DFT results

Si vacancy near the interface between SiO2 and relaxed Si0.25Ge0.75(001), 1.0 Å into the Si0.25Ge0.75 from interface 1, at a site bonded to 1 Ge + 1 O + 2 Si
functional: TASK
remark: one site in one model; one charge is only metastable; the defect moves or rebonds away from this site; includes a wider rearrangement of the stack; its rebonding leaves an atom further out short of a bond; not converged with the cell's size; the same calculation in HSE06 missed its lab check
transition level above valence band of Si0.25Ge0.75 (-2/-3): 1.91 eV